| Crystal | System | Functional | Remark | Result |
|---|---|---|---|---|
| H-covered, 2×2-reconstructed InP(001) surface | neutral Te atom on P's site, one H atom per surface dimer, 1.39 nm² supercell | RPBE//r2SCAN+rVV10 | r2SCAN+rVV10 missed its lab check; includes a rearrangement of the surface | segregation energy from the ninth atomic layer to the top atomic layer (a covered site) (negative if favourable) 0.10 eV |
| H-covered, 2×2-reconstructed InP(001) surface | neutral N atom on P's site, one H atom per surface dimer, 1.39 nm² supercell | RPBE//r2SCAN+rVV10 | r2SCAN+rVV10 missed its lab check | segregation energy from the ninth atomic layer to the top atomic layer (a covered site) (negative if favourable) -0.72 eV; segregation energy from the ninth atomic layer to the top atomic layer (a threefold site next to one anion) (negative if favourable) -0.28 eV; segregation energy from the ninth atomic layer to the third atomic layer (negative if favourable) -0.48 eV; segregation energy from the ninth atomic layer to the fifth atomic layer (negative if favourable) -0.03 eV; segregation energy from the ninth atomic layer to the seventh atomic layer (negative if favourable) -0.10 eV |